DFT results

| Formula | Space group | System | Functional | Remark | Reciprocal of the direction-averaged inverse hole effective mass [mₑ] |
|---|---|---|---|---|---|
| C5H10N2O7P2 | P-1 | at 2 GPa | r2SCAN+D4 | - | 3.309 |
| monoclinic Ga4Al2P3As3 | Pm | under uniaxial strain of +2.4% in the [100] direction | rev-vdW-DF2 | - | 0.160 |
| monoclinic CH7N3O3 | P21/c | - | DFT (LDA) | doubtful | 1.771 |
| orthorhombic Mg3TeSe2 | Immm | (010) in-plane biaxial strain of -1% | GLLB-SC | - | 0.493 |